At the the study of doping limits (r2SCAN, against HSE06's band edges) level, PbBiVO5 (space group C2/m) shows a n-type doping limit below the conduction-band bottom of 1.23 eV and a p-type doping limit above the valence-band top of 1.65 eV.
At the the study of doping limits (r2SCAN, against HSE06's band edges) level, Sr6ZrO8 (space group Fm-3m) shows a n-type doping limit below the conduction-band bottom of -0.05 eV, a p-type doping limit above the valence-band top of 1.63 eV and a lower doping limit of -0.05 eV.
According to the study of doping limits (r2SCAN, against HSE06's band edges), CuCd2GaS4 (space group I-42m) has a n-type doping limit below the conduction-band bottom of 0.15 eV, a p-type doping limit above the valence-band top of 0.53 eV and a lower doping limit of 0.15 eV.
At the the study of doping limits (r2SCAN, against HSE06's band edges) level, HgAl2S4 (space group Fd-3m) shows a n-type doping limit below the conduction-band bottom of 0.28 eV and a p-type doping limit above the valence-band top of 1.17 eV.
According to the study of doping limits (r2SCAN, against HSE06's band edges), SrAl2Sb2O7 (space group R-3) has a n-type doping limit below the conduction-band bottom of 0.55 eV.
According to the study of doping limits (r2SCAN+rVV10, against HSE06's band edges), SmZnPO (space group R-3m) has a n-type doping limit below the conduction-band bottom of 0.51 eV, a p-type doping limit above the valence-band top of -0.70 eV and a lower doping limit of -0.70 eV.
At the the study of doping limits (r2SCAN, against HSE06's band edges) level, MgHgZn2S4 (space group I-42m) shows a n-type doping limit below the conduction-band bottom of 0.29 eV, a p-type doping limit above the valence-band top of 0.13 eV and a higher doping limit of 0.29 eV.
According to the study of doping limits (r2SCAN, against HSE06's band edges), wurtzite AlSb has a n-type doping limit below the conduction-band bottom of -0.09 eV and a p-type doping limit above the valence-band top of -0.71 eV.
At the the study of doping limits (r2SCAN, against HSE06's band edges) level, MgZn2Te3 (space group Cc) shows a n-type doping limit below the conduction-band bottom of 0.38 eV, a p-type doping limit above the valence-band top of -0.23 eV and a lower doping limit of -0.23 eV.
According to the study of doping limits (r2SCAN+rVV10, against HSE06's band edges), Cu2CdSnTe2S2 (space group Fmm2) has a n-type doping limit below the conduction-band bottom of 0.16 eV and a p-type doping limit above the valence-band top of -0.11 eV.
According to the study of doping limits (r2SCAN+rVV10, against HSE06's band edges), monoclinic GaTe (space group C2/m) has a n-type doping limit below the conduction-band bottom of 0.08 eV and a p-type doping limit above the valence-band top of -0.69 eV.
At the the study of doping limits (r2SCAN+rVV10, against HSE06's band edges) level, GeAs4Te7 (space group P-3m1) shows a n-type doping limit below the conduction-band bottom of 0.547 eV and a p-type doping limit above the valence-band top of -0.02 eV.